DFT-r2SCAN run on Zr5Rh4Pd in P4/mmm finished: reflectance at 450 nm = 32 %, reflectance at 550 nm = 41 %, reflectance at 633 nm = 56 %, reflectance at 650 nm = 59 %
DFT-r2SCAN run on rhombohedral SrCuF₆ in R-3m finished: reflectance at 450 nm = 20 %, reflectance at 550 nm = 16 %, reflectance at 633 nm = 14 %, reflectance at 650 nm = 14 %
DFT-r2SCAN run on tetragonal Fe₃Pd₄Cu in I4/mmm finished: reflectance at 450 nm = 60 %, reflectance at 550 nm = 61 %, reflectance at 633 nm = 62 %, reflectance at 650 nm = 62 %
DFT-r2SCAN run on tetragonal CaRuSi in P4/nmm finished: reflectance at 450 nm = 35 %, reflectance at 550 nm = 44 %, reflectance at 633 nm = 39 %, reflectance at 650 nm = 40 %
DFT-r2SCAN run on orthorhombic ZnPdRh₂O₆ in Cmmm finished: reflectance at 450 nm = 33 %, reflectance at 550 nm = 32 %, reflectance at 633 nm = 25 %, reflectance at 650 nm = 24 %
DFT-r2SCAN run on tetragonal Zr₄SiAs in P4/mcc finished: reflectance at 450 nm = 49 %, reflectance at 550 nm = 51 %, reflectance at 633 nm = 56 %, reflectance at 650 nm = 56 %
DFT-r2SCAN run on ScNiCuGa in F-43m finished: reflectance at 450 nm = 37 %, reflectance at 550 nm = 52 %, reflectance at 633 nm = 56 %, reflectance at 650 nm = 55 %
DFT-r2SCAN run on tetragonal La₃Cu₂Ag in P4/mmm finished: reflectance at 450 nm = 50 %, reflectance at 550 nm = 48 %, reflectance at 633 nm = 52 %, reflectance at 650 nm = 53 %
DFT-r2SCAN run on orthorhombic ZrTaIr₂ in Pmma finished: reflectance at 450 nm = 51 %, reflectance at 550 nm = 53 %, reflectance at 633 nm = 54 %, reflectance at 650 nm = 53 %
DFT-r2SCAN run on monoclinic Ta₅Mo₃ in P2/m finished: reflectance at 450 nm = 53 %, reflectance at 550 nm = 55 %, reflectance at 633 nm = 56 %, reflectance at 650 nm = 56 %
DFT-r2SCAN run on tetragonal Ca₇Sb₃O₂ in I4/mmm finished: reflectance at 450 nm = 33 %, reflectance at 550 nm = 24 %, reflectance at 633 nm = 18 %, reflectance at 650 nm = 18 %
DFT-r2SCAN run on hexagonal Zr₆RuAl₂ in P-62m finished: reflectance at 450 nm = 53 %, reflectance at 550 nm = 52 %, reflectance at 633 nm = 51 %, reflectance at 650 nm = 50 %
DFT-r2SCAN run on orthorhombic Y₄AgS₂ in Cmcm finished: reflectance at 450 nm = 34 %, reflectance at 550 nm = 39 %, reflectance at 633 nm = 38 %, reflectance at 650 nm = 41 %
DFT-r2SCAN run on orthorhombic Mg₆Zn₂Al in Immm finished: reflectance at 450 nm = 86 %, reflectance at 550 nm = 85 %, reflectance at 633 nm = 85 %, reflectance at 650 nm = 85 %
DFT-r2SCAN run on orthorhombic Mg₈Ag₂In in Imm2 finished: reflectance at 450 nm = 81 %, reflectance at 550 nm = 81 %, reflectance at 633 nm = 81 %, reflectance at 650 nm = 81 %
DFT-r2SCAN run on hexagonal Ca₂RuAl₃ in P6₃/mmc finished: reflectance at 450 nm = 52 %, reflectance at 550 nm = 56 %, reflectance at 633 nm = 55 %, reflectance at 650 nm = 55 %
DFT-r2SCAN run on Sc3Ag2Zn in P4/mmm finished: reflectance at 450 nm = 41 %, reflectance at 550 nm = 38 %, reflectance at 633 nm = 47 %, reflectance at 650 nm = 49 %
DFT-r2SCAN run on tetragonal HfTa₄Mo₅ in P4/mmm finished: reflectance at 450 nm = 47 %, reflectance at 550 nm = 50 %, reflectance at 633 nm = 53 %, reflectance at 650 nm = 55 %
DFT-r2SCAN run on trigonal SrMgPt₂Ga₂ in P-3m1 finished: reflectance at 450 nm = 43 %, reflectance at 550 nm = 66 %, reflectance at 633 nm = 58 %, reflectance at 650 nm = 59 %
DFT-r2SCAN run on Ti4RhCu in Cmmm finished: reflectance at 450 nm = 56 %, reflectance at 550 nm = 63 %, reflectance at 633 nm = 62 %, reflectance at 650 nm = 61 %
DFT-r2SCAN run on CaLa2In in P4/mmm finished: reflectance at 450 nm = 53 %, reflectance at 550 nm = 58 %, reflectance at 633 nm = 56 %, reflectance at 650 nm = 58 %
DFT-r2SCAN run on Ti3CO3 in P21/m finished: reflectance at 450 nm = 19 %, reflectance at 550 nm = 23 %, reflectance at 633 nm = 42 %, reflectance at 650 nm = 45 %
DFT-r2SCAN run on cubic ScFe₄Ru in F-43m finished: reflectance at 450 nm = 55 %, reflectance at 550 nm = 60 %, reflectance at 633 nm = 66 %, reflectance at 650 nm = 65 %
DFT-r2SCAN run on Zn5Ga3 in I-4m2 finished: reflectance at 450 nm = 88 %, reflectance at 550 nm = 82 %, reflectance at 633 nm = 84 %, reflectance at 650 nm = 85 %
DFT-r2SCAN run on orthorhombic LaPtZn₄ in Pmma finished: reflectance at 450 nm = 53 %, reflectance at 550 nm = 56 %, reflectance at 633 nm = 53 %, reflectance at 650 nm = 54 %
DFT-r2SCAN run on monoclinic Ag₂Au₄Zn₃ in C2/m finished: reflectance at 450 nm = 63 %, reflectance at 550 nm = 74 %, reflectance at 633 nm = 83 %, reflectance at 650 nm = 84 %
DFT-r2SCAN run on orthorhombic Ac₂Ag₂In in Cmmm finished: reflectance at 450 nm = 57 %, reflectance at 550 nm = 55 %, reflectance at 633 nm = 54 %, reflectance at 650 nm = 54 %
DFT-r2SCAN run on orthorhombic Sc₂CuSb in Amm2 finished: reflectance at 450 nm = 44 %, reflectance at 550 nm = 44 %, reflectance at 633 nm = 40 %, reflectance at 650 nm = 40 %
DFT-r2SCAN run on Mg2Pt9Sb in P4/mmm finished: reflectance at 450 nm = 60 %, reflectance at 550 nm = 64 %, reflectance at 633 nm = 64 %, reflectance at 650 nm = 62 %
r2SCAN+rVV10 run on rhombohedral Ti₃NbS₈ in R-3m finished: reflectance at 450 nm = 22 %, reflectance at 550 nm = 41 %, reflectance at 633 nm = 45 %, reflectance at 650 nm = 45 %
DFT-r2SCAN run on tetragonal Mg₂MoRh₃ in P4/mmm finished: reflectance at 450 nm = 56 %, reflectance at 550 nm = 60 %, reflectance at 633 nm = 65 %, reflectance at 650 nm = 65 %
DFT-r2SCAN run on Sc2ZrCu4Ge4 in Immm finished: reflectance at 450 nm = 50 %, reflectance at 550 nm = 51 %, reflectance at 633 nm = 49 %, reflectance at 650 nm = 49 %